Relaxed structures from a DFT study of these cases:
- P on Si's site with added H near the interface of Si3N4 on Si(001)
- P on Si's site near the interface of Si3N4 on Si(001)

They can include metastable forms and reference structures, such as a clean host or a free molecule. Learned potentials proposed many of the starting structures, and made any amorphous part.

A periodic cell (H18N72PSi162, charge -1), relaxed in r2SCAN:
253
Lattice="11.5491 0 0 0 11.5491 0 0.5542 0.4135 28.1478" pbc="T T T"
N 6.861 3.532 0.026
Si 6.56 8.949 0.035
N 11.4 5.027 0.088
N 6.555 10.638 0.115
H 0.114 5.986 0.28
N 4.037 3.932 0.462
N 4.155 0.22 0.565
Si 9.71 0.457 0.798
Si 9.919 4.558 0.974
Si 9.714 8.468 0.969
Si 2.478 3.46 1.143
Si 5.64 3.799 1.212
Si 2.547 11.519 1.233
Si 2.811 7.726 1.326
Si 5.644 11.413 1.406
Si 5.209 7.834 1.541
Si 9.962 2.368 2.218
Si 2.122 5.664 2.345
Si 9.765 6.389 2.375
Si 5.881 5.808 2.508
Si 9.627 10.204 2.485
Si 5.989 1.916 2.575
Si 2.16 9.639 2.575
Si 2.263 1.805 2.703
Si 5.714 9.678 2.926
Si 8.03 2.16 3.728
Si 0.179 6.054 3.704
Si 0.196 2.146 3.791
Si 7.869 6.049 3.774
Si 0.095 9.882 3.772
Si 3.962 5.771 3.889
Si 7.821 9.848 3.955
Si 4.14 1.928 4.055
Si 3.838 9.735 4.218
Si 0.175 4.107 5.115
Si 7.922 4.077 5.121
Si 0.16 7.923 5.148
Si 0.159 0.222 5.201
Si 7.888 0.269 5.232
Si 7.846 7.885 5.246
Si 4.039 3.925 5.301
Si 3.943 7.702 5.318
Si 4 0.121 5.496
Si 9.819 4.058 6.525
Si 9.802 0.178 6.61
Si 2.057 4.029 6.568
Si 6.01 4.028 6.563
Si 2.017 7.845 6.618
Si 5.921 7.837 6.602
Si 9.801 7.857 6.562
Si 2.009 0.2 6.695
Si 6.006 0.184 6.692
Si 9.803 2.151 7.928
Si 9.799 5.946 7.948
Si 5.969 2.147 7.988
Si 2.031 2.152 7.993
Si 2.047 5.93 7.966
Si 5.952 5.929 7.96
Si 2.061 9.765 7.983
Si 5.964 9.752 7.981
Si 9.798 9.766 7.962
Si 4 2.154 9.305
Si 7.898 2.151 9.33
Si 7.864 5.944 9.317
Si 11.704 5.929 9.344
Si 4 5.954 9.298
Si 4.013 9.773 9.315
Si 11.68 2.149 9.36
Si 7.874 9.735 9.351
Si 11.71 9.744 9.362
Si 4.006 0.184 10.605
Si 7.88 0.181 10.613
Si 11.708 0.174 10.637
Si 3.986 4.068 10.696
Si 7.862 4.069 10.73
Si 4.004 7.845 10.712
Si 7.859 7.809 10.749
Si 11.709 4.061 10.753
Si 11.718 7.813 10.755
Si 5.937 0.218 11.936
Si 2.097 0.204 11.971
Si 9.787 11.67 11.974
Si 2.103 4.074 12.117
Si 5.895 4.07 12.071
Si 9.785 4.078 12.093
Si 2.107 7.835 12.134
Si 5.906 7.829 12.117
Si 9.785 7.775 12.112
Si 9.805 2.068 13.26
Si 2.037 9.855 13.345
Si 5.954 9.872 13.301
Si 2.108 2.098 13.377
Si 5.855 2.105 13.35
Si 9.793 9.747 13.351
Si 2.132 5.934 13.616
Si 5.875 5.91 13.578
Si 9.815 5.917 13.608
Si 7.855 2.006 14.523
Si 11.695 1.952 14.616
Si 4.008 10.03 14.588
Si 7.86 9.738 14.672
Si 11.675 9.866 14.732
Si 3.982 2.164 14.83
Si 7.818 5.836 14.922
Si 11.774 5.931 15.028
Si 4.017 5.932 15.135
Si 7.913 11.714 15.925
Si 4.12 8.238 15.993
Si 7.898 3.728 16.069
Si 11.75 3.754 16.087
Si 7.78 7.859 16.141
Si 0.323 11.738 16.107
Si 3.997 0.259 16.192
Si 11.858 8.043 16.235
Si 4.008 3.795 16.581
H 9.588 9.79 17.145
Si 9.797 0.654 17.201
Si 9.832 3.127 17.27
Si 9.753 8.302 17.295
Si 6.083 11.701 17.349
Si 2.378 8.773 17.429
Si 5.927 8.536 17.464
Si 6.202 3.214 17.628
Si 1.839 3.249 17.736
N 6.115 10.136 18.167
P 3.002 0.328 18.319
N 6.323 1.557 18.433
N 2.231 10.306 18.403
N 1.756 1.622 18.591
N 2.771 7.476 18.563
H 6.373 6.662 18.794
N 5.663 7.39 18.751
N 9.822 3.989 18.865
N 6.669 4.343 18.931
N 1.355 4.499 18.929
H 11.583 7.159 18.892
H 6.85 10.098 18.884
Si 9.947 11.162 19.33
N 4.034 5.116 19.428
Si 4.179 6.854 19.408
N 11.154 9.886 19.403
Si 1.349 7.334 19.536
Si 9.839 8.716 19.597
Si 8.244 4.066 19.655
Si 11.346 4.245 19.746
Si 1.234 10.148 19.847
Si 0.79 1.363 20.081
N 8.777 10.084 20.104
N 10.678 0.869 20.189
Si 6.427 1.688 20.189
Si 5.389 4.312 20.169
Si 2.486 4.885 20.243
H 10.053 1.655 20.333
N 7.833 2.623 20.605
N 1.574 8.71 20.595
N 5.12 2.714 20.683
N 0.499 2.926 20.663
N 1.755 6.318 20.802
H 4.012 10.324 20.856
N 1.551 11.524 20.883
N 9.319 7.768 20.981
H 6.159 8.7 20.991
N 8.402 5.052 21.073
N 4.156 7.179 21.191
N 10.96 5.073 21.261
N 6.005 0.57 21.493
Si 2.57 7.709 21.534
H 6.523 5.807 21.593
Si 8.372 9.231 21.577
N 5.793 5.109 21.655
Si 9.604 6.153 21.668
N 6.642 9.232 21.716
N 3.102 4.373 21.804
N 3.998 10.404 21.877
Si 11.249 3.497 22.039
Si 8.302 3.593 21.98
Si 4.895 1.802 22.133
Si 4.293 5.704 22.201
Si 5.714 10.579 22.272
Si 2.666 11.475 22.251
N 3.181 1.58 22.358
N 9.787 2.783 22.378
H 11.605 8.718 22.437
Si 2.51 3.111 22.824
H 11.044 11.555 22.798
N 11.317 7.973 23.06
N 2.42 8.071 23.125
N 0.824 3.047 23.213
N 8.974 9.545 23.223
N 9.288 6.42 23.408
N 7.991 3.811 23.698
N 5.447 2.033 23.804
Si 9.821 8.087 23.819
N 2.119 10.836 23.828
N 10.904 11.521 23.808
N 8.229 0.944 23.852
Si 9.106 2.418 23.893
N 4.225 5.94 23.911
Si 1.11 7.429 23.941
N 6.061 10.821 23.99
N 1.361 5.786 24.092
H 4.452 7.922 24.224
Si 9.237 11.081 24.169
Si 2.679 9.239 24.324
Si 6.593 0.881 24.43
N 3.084 3.525 24.369
H 0.597 5.268 24.513
Si 8.393 5.328 24.466
Si 2.83 5.198 24.739
N 4.315 8.814 24.691
Si 11.985 2.742 24.833
Si 0.807 11.535 24.776
N 7.044 6.3 24.882
Si 5.498 5.634 25.013
N 10.277 2.509 25.066
Si 4.47 2.792 25.056
N 1.414 8.428 25.339
Si 5.567 9.77 25.274
N 1.293 1.485 25.532
N 10.101 8.393 25.55
N 5.242 4.133 25.787
N 8.815 10.835 25.849
N 11.946 4.08 25.901
N 9.113 4.885 26.003
N 11.888 10.712 26.148
N 6.58 1.005 26.178
Si 10.304 3.721 26.242
N 3.928 1.728 26.306
N 6.988 8.838 26.277
Si 11.666 9.033 26.262
Si 8.824 9.223 26.348
Si 6.77 7.073 26.438
N 2.816 5.333 26.482
N 4.755 10.576 26.511
N 5.196 6.513 26.568
Si 2.309 1.716 26.934
Si 5.04 0.631 26.991
H 4.045 10.032 26.984
Si 8.004 11.936 27.022
Si 4.444 5.057 27.066
Si 1.417 4.573 27.154
H 10.252 3.255 27.626
Si 8.585 5.083 27.673
N 7.792 6.583 27.685
Si 11.998 11.075 27.825
N 9.035 1.324 27.896
N 2.058 3.179 27.934
H 2.983 8.323 28.044
N 11.603 9.245 28.03
N 2.038 11.882 27.99
H 7.754 2.977 28.119
H 8.387 7.311 28.068
N 8.843 9.001 28.06

A periodic cell (H18N72PSi162, charge -1), relaxed in r2SCAN:
253
Lattice="11.5491 0 0 0 11.5491 0 0.5542 0.4135 28.1478" pbc="T T T"
N 6.856 3.531 0.02
N 11.396 5.027 0.078
Si 6.567 8.948 0.052
N 6.556 10.636 0.117
H 0.124 5.978 0.292
N 4.038 3.934 0.459
N 4.158 0.218 0.566
Si 9.714 0.455 0.805
Si 9.923 4.555 0.981
Si 9.722 8.463 0.975
Si 2.478 3.465 1.146
Si 5.64 3.799 1.215
Si 2.549 11.52 1.239
Si 2.816 7.727 1.326
Si 5.645 11.414 1.414
Si 5.21 7.828 1.544
Si 9.967 2.369 2.222
Si 2.127 5.668 2.346
Si 9.77 6.388 2.375
Si 5.887 5.806 2.511
Si 9.633 10.203 2.484
Si 5.99 1.918 2.578
Si 2.162 9.637 2.576
Si 2.264 1.807 2.701
Si 5.718 9.674 2.926
Si 8.033 2.163 3.724
Si 0.184 6.054 3.704
Si 0.2 2.147 3.791
Si 7.874 6.048 3.774
Si 0.1 9.88 3.771
Si 3.966 5.773 3.89
Si 7.825 9.845 3.951
Si 4.141 1.933 4.053
Si 3.841 9.729 4.218
Si 0.183 4.107 5.116
Si 7.93 4.077 5.123
Si 0.163 0.221 5.199
Si 7.892 0.269 5.225
Si 0.166 7.922 5.151
Si 7.852 7.885 5.247
Si 4.046 3.928 5.307
Si 3.946 7.698 5.328
Si 4.003 0.121 5.488
Si 9.83 4.057 6.523
Si 9.805 0.178 6.603
Si 2.063 4.029 6.572
Si 6.02 4.034 6.568
Si 2.017 7.84 6.626
Si 5.929 7.836 6.608
Si 9.807 7.855 6.562
Si 2.013 0.196 6.69
Si 6.008 0.186 6.684
Si 9.812 2.147 7.917
Si 9.807 5.945 7.945
Si 9.797 9.771 7.949
Si 2.044 2.147 7.988
Si 5.976 2.146 7.982
Si 2.053 5.926 7.973
Si 5.967 5.93 7.971
Si 2.063 9.765 7.98
Si 5.966 9.758 7.974
Si 4.01 2.149 9.303
Si 7.911 2.15 9.319
Si 4.008 5.949 9.3
Si 7.885 5.947 9.332
Si 11.706 5.932 9.347
Si 7.877 9.74 9.341
Si 4.014 9.768 9.312
Si 11.689 2.147 9.352
Si 11.706 9.749 9.352
Si 4.016 0.179 10.604
Si 7.889 0.182 10.606
Si 11.713 0.175 10.635
Si 3.999 4.059 10.695
Si 7.876 4.055 10.734
Si 11.712 4.057 10.75
Si 4.01 7.842 10.71
Si 11.72 7.825 10.749
Si 7.865 7.827 10.756
Si 5.949 0.218 11.925
Si 2.103 0.202 11.964
Si 9.794 11.675 11.971
Si 2.105 4.081 12.102
Si 5.911 4.072 12.059
Si 9.798 4.069 12.103
Si 2.108 7.83 12.12
Si 5.911 7.825 12.112
Si 9.797 7.792 12.116
Si 5.864 2.109 13.331
Si 9.798 2.052 13.285
Si 2.077 9.851 13.334
Si 5.981 9.869 13.28
Si 2.138 2.1 13.357
Si 9.798 9.773 13.368
Si 2.13 5.94 13.602
Si 5.875 5.905 13.563
Si 9.801 5.925 13.594
Si 7.842 2.017 14.544
Si 11.727 2.03 14.612
Si 4.043 10.017 14.581
Si 7.861 9.739 14.682
Si 11.73 9.777 14.732
Si 3.997 2.193 14.82
Si 7.806 5.847 14.924
Si 11.755 5.933 14.997
Si 4.017 5.926 15.121
Si 7.82 11.712 15.931
Si 4.144 8.211 15.972
Si 11.613 11.724 16.039
Si 7.861 3.749 16.082
Si 11.717 3.802 16.106
Si 7.77 7.871 16.148
Si 3.967 0.281 16.152
Si 11.839 7.98 16.258
Si 4.006 3.806 16.584
H 9.596 9.797 17.185
Si 9.649 0.697 17.309
Si 9.796 3.15 17.276
Si 9.735 8.303 17.31
Si 2.36 8.693 17.356
Si 6 11.697 17.418
P 1.95 11.774 17.38
Si 5.918 8.53 17.473
Si 6.171 3.219 17.639
Si 1.829 3.317 17.693
N 6.042 10.131 18.215
N 2.087 10.316 18.259
N 6.283 1.547 18.467
N 1.611 1.568 18.454
N 2.795 7.475 18.543
H 6.387 6.644 18.783
N 5.684 7.379 18.76
N 9.812 3.998 18.869
N 6.657 4.335 18.948
N 1.359 4.497 18.941
H 11.599 7.186 18.889
H 6.775 10.095 18.934
N 4.032 5.115 19.433
Si 4.198 6.849 19.407
Si 9.905 11.144 19.404
Si 1.372 7.353 19.519
N 11.124 9.888 19.45
Si 9.816 8.698 19.614
Si 8.235 4.065 19.666
Si 11.34 4.237 19.743
Si 1.223 10.166 19.812
Si 0.753 1.337 20.061
N 8.737 10.058 20.123
Si 6.425 1.687 20.217
Si 5.381 4.307 20.186
N 10.645 0.845 20.257
Si 2.485 4.904 20.252
H 10.029 1.634 20.426
N 1.657 8.75 20.532
N 7.837 2.615 20.612
N 0.502 2.902 20.637
N 5.116 2.711 20.704
N 1.755 6.346 20.796
N 1.58 11.536 20.832
H 4.01 10.266 20.868
N 9.302 7.749 20.991
H 6.132 8.665 21.034
N 8.406 5.042 21.086
N 4.165 7.183 21.186
N 10.97 5.056 21.259
N 6 0.561 21.504
Si 2.587 7.733 21.523
H 6.527 5.8 21.604
Si 8.351 9.203 21.604
N 5.79 5.109 21.665
Si 9.611 6.139 21.681
N 6.624 9.211 21.741
N 3.094 4.383 21.805
N 3.995 10.4 21.881
Si 11.26 3.476 22.031
Si 8.31 3.582 21.99
Si 4.898 1.796 22.156
Si 4.293 5.711 22.209
Si 2.663 11.476 22.241
Si 5.709 10.571 22.292
N 3.182 1.577 22.358
N 9.795 2.771 22.376
H 11.595 8.78 22.506
Si 2.516 3.11 22.827
H 11.031 11.561 22.798
N 11.312 7.969 23.045
N 2.412 8.085 23.108
N 0.832 3.034 23.203
N 8.971 9.529 23.231
N 9.305 6.403 23.418
N 8.001 3.798 23.702
N 5.45 2.031 23.813
Si 9.824 8.075 23.833
N 2.109 10.838 23.811
N 10.9 11.512 23.808
N 8.231 0.937 23.851
Si 9.116 2.406 23.898
N 4.224 5.948 23.913
Si 1.111 7.43 23.929
N 6.06 10.82 24
N 1.365 5.787 24.081
H 4.445 7.918 24.232
Si 9.235 11.072 24.178
Si 2.678 9.245 24.319
Si 6.597 0.878 24.443
N 3.091 3.529 24.366
H 0.604 5.274 24.518
Si 8.399 5.315 24.478
Si 2.832 5.203 24.742
N 4.312 8.819 24.683
Si 11.995 2.742 24.83
Si 0.806 11.537 24.776
N 7.051 6.293 24.878
Si 5.501 5.637 25.015
N 10.289 2.505 25.064
Si 4.473 2.792 25.066
N 1.412 8.431 25.324
Si 5.569 9.763 25.285
N 1.303 1.484 25.525
N 10.104 8.392 25.553
N 5.242 4.136 25.786
N 11.954 4.084 25.889
N 8.815 10.831 25.851
N 9.118 4.871 26.008
N 11.895 10.711 26.147
N 6.584 1.005 26.184
Si 10.315 3.714 26.247
N 3.931 1.725 26.306
N 6.989 8.834 26.27
Si 11.671 9.033 26.266
Si 6.777 7.073 26.438
Si 8.823 9.219 26.355
N 2.818 5.339 26.48
N 4.751 10.575 26.511
N 5.2 6.516 26.562
Si 2.313 1.714 26.938
Si 5.042 0.628 26.998
H 4.058 10.027 27.003
Si 8.008 11.934 27.032
Si 4.446 5.061 27.069
Si 1.419 4.574 27.154
H 10.28 3.245 27.628
Si 8.588 5.076 27.681
N 7.804 6.58 27.676
Si 12.001 11.075 27.829
N 9.045 1.325 27.891
N 2.063 3.18 27.926
H 2.988 8.326 28.042
N 11.607 9.242 28.027
N 2.043 11.881 27.988
H 7.749 2.976 28.117
H 8.387 7.308 28.076
N 8.847 9 28.062

A periodic cell (H18N72PSi162, net moment 1 μB), relaxed in r2SCAN:
253
Lattice="11.5491 0 0 0 11.5491 0 0.5542 0.4135 28.1478" pbc="T T T"
N 6.862 3.53 0.028
Si 6.563 8.949 0.04
N 11.404 5.026 0.09
N 6.558 10.638 0.118
H 0.111 5.989 0.272
N 4.039 3.934 0.463
N 4.159 0.221 0.569
Si 9.715 0.457 0.797
Si 9.924 4.557 0.976
Si 9.718 8.468 0.971
Si 2.481 3.46 1.144
Si 5.642 3.799 1.213
Si 2.551 11.519 1.235
Si 2.815 7.725 1.328
Si 5.648 11.414 1.409
Si 5.212 7.834 1.544
Si 9.967 2.369 2.218
Si 2.126 5.664 2.345
Si 9.769 6.389 2.375
Si 5.886 5.808 2.508
Si 9.631 10.205 2.485
Si 5.992 1.917 2.577
Si 2.164 9.638 2.577
Si 2.267 1.805 2.705
Si 5.717 9.678 2.928
Si 8.035 2.162 3.727
Si 0.183 6.055 3.703
Si 0.2 2.147 3.79
Si 7.873 6.05 3.773
Si 0.099 9.883 3.77
Si 3.967 5.772 3.889
Si 7.825 9.848 3.955
Si 4.146 1.93 4.056
Si 3.841 9.735 4.22
Si 0.181 4.108 5.114
Si 7.928 4.079 5.12
Si 0.165 7.925 5.146
Si 0.163 0.223 5.198
Si 7.892 0.27 5.23
Si 7.851 7.886 5.245
Si 4.046 3.926 5.303
Si 3.949 7.701 5.32
Si 4.005 0.122 5.496
Si 9.825 4.059 6.521
Si 9.807 0.18 6.606
Si 2.063 4.031 6.566
Si 6.018 4.031 6.565
Si 2.021 7.846 6.616
Si 5.929 7.838 6.604
Si 9.807 7.858 6.559
Si 2.012 0.202 6.692
Si 6.011 0.186 6.69
Si 9.809 2.152 7.923
Si 9.808 5.947 7.944
Si 5.976 2.147 7.986
Si 2.038 2.153 7.989
Si 2.054 5.931 7.963
Si 5.964 5.931 7.964
Si 2.067 9.767 7.978
Si 5.971 9.755 7.98
Si 9.804 9.768 7.957
Si 4.006 2.155 9.301
Si 7.907 2.151 9.326
Si 7.88 5.947 9.321
Si 11.711 5.93 9.341
Si 4.006 5.956 9.294
Si 7.883 9.738 9.348
Si 4.018 9.774 9.311
Si 11.686 2.152 9.354
Si 11.716 9.745 9.356
Si 4.016 0.185 10.6
Si 7.89 0.184 10.612
Si 11.716 0.176 10.629
Si 3.995 4.069 10.69
Si 7.872 4.066 10.729
Si 11.716 4.061 10.748
Si 4.012 7.848 10.707
Si 7.869 7.818 10.75
Si 11.727 7.815 10.748
Si 5.947 0.222 11.931
Si 2.103 0.205 11.962
Si 9.801 11.673 11.972
Si 2.111 4.079 12.109
Si 5.904 4.076 12.063
Si 9.798 4.079 12.095
Si 2.115 7.83 12.128
Si 5.914 7.829 12.111
Si 9.8 7.781 12.112
Si 5.87 2.112 13.339
Si 9.808 2.064 13.264
Si 2.066 9.856 13.334
Si 5.972 9.873 13.289
Si 2.144 2.099 13.362
Si 9.802 9.758 13.356
Si 2.141 5.933 13.613
Si 5.878 5.911 13.571
Si 9.813 5.921 13.604
Si 7.86 2.018 14.529
Si 11.73 2.023 14.599
Si 4.032 10.017 14.579
Si 7.869 9.734 14.676
Si 11.712 9.789 14.729
Si 4.006 2.181 14.825
Si 7.816 5.844 14.918
Si 11.773 5.932 15.011
Si 4.024 5.927 15.131
Si 7.879 11.715 15.914
Si 4.126 8.226 15.987
Si 11.585 11.738 16
Si 7.882 3.743 16.072
Si 11.738 3.782 16.106
Si 7.777 7.86 16.144
Si 4.019 0.261 16.16
Si 11.852 8.003 16.264
Si 4.008 3.801 16.589
H 9.597 9.79 17.139
Si 9.688 0.693 17.288
Si 9.81 3.158 17.282
Si 9.742 8.303 17.306
Si 2.376 8.743 17.411
Si 6.068 11.703 17.366
Si 5.923 8.534 17.467
Si 6.196 3.218 17.638
Si 1.828 3.267 17.732
P 2.945 0.321 18.25
N 6.096 10.137 18.171
N 2.152 10.307 18.317
N 6.32 1.556 18.437
N 1.677 1.605 18.515
N 2.779 7.468 18.552
H 6.388 6.673 18.811
N 5.667 7.389 18.75
N 9.817 4.005 18.869
N 6.666 4.343 18.938
N 1.354 4.503 18.933
H 11.59 7.163 18.887
H 6.806 10.099 18.913
N 4.033 5.112 19.425
Si 4.185 6.848 19.409
N 11.132 9.884 19.417
Si 9.925 11.15 19.387
Si 1.357 7.335 19.531
Si 9.821 8.707 19.611
Si 8.239 4.07 19.667
Si 11.344 4.248 19.754
Si 1.223 10.148 19.821
Si 0.772 1.36 20.065
N 8.755 10.073 20.121
N 10.663 0.864 20.219
Si 6.427 1.686 20.201
Si 5.384 4.309 20.177
Si 2.487 4.891 20.249
H 10.039 1.641 20.408
N 7.836 2.62 20.606
N 1.6 8.722 20.567
N 5.118 2.71 20.684
N 0.496 2.92 20.654
N 1.756 6.326 20.801
N 1.568 11.529 20.838
H 4.021 10.323 20.85
N 9.304 7.758 20.986
H 6.137 8.668 21.029
N 8.403 5.048 21.085
N 4.159 7.179 21.186
N 10.962 5.069 21.266
N 6.003 0.563 21.494
Si 2.576 7.721 21.529
H 6.528 5.798 21.601
Si 8.356 9.215 21.599
N 5.79 5.108 21.658
Si 9.606 6.148 21.681
N 6.629 9.219 21.731
N 3.102 4.375 21.803
N 3.995 10.403 21.87
Si 11.251 3.488 22.041
Si 8.305 3.587 21.989
Si 4.895 1.797 22.14
Si 4.293 5.706 22.207
Si 2.664 11.475 22.24
Si 5.709 10.575 22.282
N 3.179 1.578 22.35
N 9.789 2.774 22.378
H 11.601 8.754 22.48
Si 2.512 3.109 22.826
H 11.036 11.558 22.799
N 11.313 7.967 23.051
N 2.416 8.076 23.116
N 0.828 3.04 23.21
N 8.972 9.536 23.23
N 9.295 6.413 23.417
N 7.995 3.805 23.703
N 5.446 2.031 23.804
Si 9.824 8.08 23.831
N 2.111 10.837 23.813
N 10.901 11.517 23.809
N 8.23 0.94 23.852
Si 9.11 2.411 23.899
N 4.225 5.944 23.913
Si 1.11 7.427 23.935
N 6.059 10.821 23.994
N 1.364 5.784 24.086
H 4.448 7.92 24.231
Si 9.236 11.077 24.176
Si 2.677 9.242 24.32
Si 6.594 0.88 24.435
N 3.088 3.526 24.367
H 0.601 5.269 24.517
Si 8.395 5.322 24.475
Si 2.831 5.199 24.741
N 4.312 8.818 24.686
Si 11.991 2.742 24.834
Si 0.807 11.536 24.775
N 7.048 6.298 24.883
Si 5.5 5.636 25.015
N 10.283 2.507 25.067
Si 4.472 2.792 25.06
N 1.413 8.429 25.33
Si 5.566 9.768 25.28
N 1.299 1.484 25.53
N 10.104 8.393 25.555
N 5.244 4.134 25.787
N 11.951 4.082 25.898
N 8.817 10.834 25.853
N 9.117 4.879 26.009
N 11.895 10.711 26.147
N 6.582 1.005 26.181
Si 10.311 3.719 26.247
N 3.93 1.728 26.308
N 6.989 8.837 26.279
Si 11.67 9.033 26.264
Si 6.773 7.073 26.441
Si 8.826 9.222 26.354
N 2.818 5.334 26.482
N 4.754 10.576 26.515
N 5.198 6.515 26.567
Si 2.312 1.715 26.936
Si 5.042 0.63 26.994
H 4.046 10.032 26.99
Si 8.007 11.936 27.026
Si 4.446 5.058 27.067
Si 1.42 4.573 27.156
H 10.267 3.253 27.63
Si 8.587 5.081 27.678
N 7.796 6.581 27.687
Si 12.002 11.075 27.825
N 9.038 1.327 27.897
N 2.061 3.179 27.935
H 2.988 8.322 28.045
N 11.607 9.246 28.031
N 2.042 11.882 27.992
H 7.755 2.975 28.12
H 8.388 7.311 28.073
N 8.846 9.001 28.064
